Compound, Symmetry, Case, Theory, Result
K5AuO2Te, P4/mmm, "neutral antisite tellurium on the gold sublattice, 36-atom simulation cell", optB86b-vdW, net spin magnetization integrated over the cell 0.990 μB; largest atomic spin magnetic moment 0.192 μB
NbTi3O8, Cm, -, r2SCAN+D3(BJ)-ATM, density of states N(E) averaged over approximately E_F ± 0.4 eV 0.516 states/eV per atom
gamma′-trinickel aluminide, -, "gold replacing nickel, site fraction 1/24", HSE06, density of states N(E) averaged over approximately E_F ± 0.4 eV 0.238 states/eV per atom; spin polarization P close to the Fermi level 8.97 %; net spin magnetization integrated over the cell 10.08 μB; largest atomic spin magnetic moment 0.639 μB
Ti4C2O, C2/m, -, PBEsol, density of states N(E) averaged over approximately E_F ± 0.2 eV 0.384 states/eV per atom